PET-MAD-S 1.6 (machine-learned potential) predicts that Rb2NaInF6 (I4/m) (remark: doubtful) has a lowest optical phonon at the zone centre (negative if imaginary) of 27.80 cm⁻¹.
r2SCAN meta-GGA gives TiNH (F$\bar{4}$3m, no. 216) (using the ZrNH cell parameters) a lowest optical phonon at the zone centre (negative if imaginary) of -317.7 cm⁻¹.
rVV10 predicts that BiSbOS$_{2}$ (P4/nmm, no. 129) (+3% (001) biaxial strain, out-of-plane dimension fixed) has a lowest optical phonon at the zone centre (negative if imaginary) of -167.9 cm⁻¹.
HSE06 hybrid DFT predicts that B1 Cr2 Zn1 (P6₃/mmc) has a lowest optical phonon at the zone centre (negative if imaginary) of 95.44 cm⁻¹.
DFT (PBEsol) predicts that TaRhCo (P6$_{3}$/mmc, no. 194) ((0001) in-plane biaxial strain of -1.5%) has a lowest optical phonon at the zone centre (negative if imaginary) of 75.04 cm⁻¹.
SevenNet-0 (machine-learned potential) predicts that In$_{5}$NAs$_{3}$Sb (R3m, no. 160) (external pressure of 1 GPa) has a lowest optical phonon at the zone centre (negative if imaginary) of 17.92 cm⁻¹.
DFT (PBEsol) gives As1 Cu1 Ga1 Zn4 (P4/mmm) a lowest optical phonon at the zone centre (negative if imaginary) of 71.50 cm⁻¹.
r2SCAN meta-GGA predicts that ordered Mg$_{0.75}$Hg$_{0.25}$Te (Pm, no. 6) has a lowest optical phonon at the zone centre (negative if imaginary) of 24.66 cm⁻¹.